First-principles data

freestanding (001)-oriented monoclinic ZrO2 (P21/c) thin film with a thickness of 6 cation layers, 2×1 cell, bare, doped with 2 Dy for Zr and 1 O vacancy per 54 Å² cell, dopants in the middle layers by PBEsol on r2SCAN+rVV10 geometries (remark: not checked against measurements; includes the doped film's leaving its phase) => Dy solution energy with bixbyite Dy2O3 as the Dy source and monoclinic ZrO2 as the sink 0.124 eV per Dy, vacuum-level step change abs(ΔE_vac(doped) − ΔE_vac(undoped)) 0.04 eV
freestanding Hf0.5Zr0.5O2 membrane with (100) faces and 6 cation layers, derived from the polar oIII polymorph (Pca2_1), polar axis c, Hf and Zr in alternate planes, 1×2 cell, bare, doped with 2 Dy for Hf and 1 O vacancy per 51 Å² cell, dopants in the middle layers by one-shot HSE06 on r2SCAN+rVV10 orbitals and geometries (remark: not checked against measurements; the doped film is only metastable; includes a rearrangement of a face) => Dy solution energy with bixbyite Dy2O3 as the Dy source and monoclinic HfO2 as the sink 0.563 eV per Dy